Calculated properties

HfO2 (Pca21), N on O's site next to Si on Hf's site, charge +3, at a 3-fold site of O, C1 symmetry, local vibrational mode: the highest of 2
functional: r²SCAN
remark: its lab check passed, but had no case like this
isotope shift of the harmonic wavenumber (¹⁵N in place of ¹⁴N at the defect's N): -19.8 cm-1
isotope shift of the harmonic wavenumber (³⁰Si in place of ²⁸Si at the defect's Si): -1.9 cm-1

hexagonal TaN (tantalum nitride) (P-62m, No. 189), Hf diffusion by exchange with a vacancy, substituting for Ta, as a complex with a vacant Ta site
functional: RPBE on r²SCAN geometries
remark: the same calculation in r2SCAN missed its lab check; may not be converged with the cell's size
activation energy of diffusion at a fixed vacancy concentration: 3.59 eV

β-Si3N4(0001) with 6.0 NH2 and 6.0 NH per nm², reaction N-AlEt2* + NH3 + NH3 → N-AlEt(NH2)* + C2H6 + NH3 (co-reactant's ligand exchange; following N-H* + AlEt3 → N-AlEt2* + C2H6; the grafted Al is bonded to one N and two NH2 of the surface), 1.50 nm² cell
functional: r²SCAN+rVV10
lower bound on the transition state's imaginary frequency: 1057 cm-1

TiO2 in the rutile structure with Ti partially replaced by Y and Sb (1 and 1, respectively, in 16 formula units), lowest-energy configuration found, relaxed at zero stress, space group Cm, ideal rutile axes a ≤ b, single domain, clamped, 0 K
functional: LDA
remark: the same calculation in r2SCAN+rVV10 missed its lab check; the rutile cell can't hold a distortion that may lower it; functionals disagree on how polar it is; the cell is polar, so this may be a frozen ferroelectric's response; undoped rutile TiO2 comes out much too soft
permittivity between fields of ±1 MV/cm (along b): 169
polarization induced by 1 MV/cm (along b, in the stiffer sense): 14.86 μC/cm²
energy density stored at 1 MV/cm (along b, in the stiffer sense): 5.76 J/cm³
polarization induced by 1 MV/cm (along b, in the softer sense): 14.98 μC/cm²
energy density stored at 1 MV/cm (along b, in the softer sense): 5.93 J/cm³